First-principles data

With r2SCAN meta-GGA, we obtain for the palladium platinum antimonide Pd₂Pt₈Sb in C2/m, No. 12 an interband ε_2 at 3 eV of 13 and an interband ε_2 at 5 eV of 5.5. With r2SCAN meta-GGA, we obtain for Pd₅AlSn intermetallic in P4/mmm, No. 123 an average volume per atom of 16.5 A^3/atom.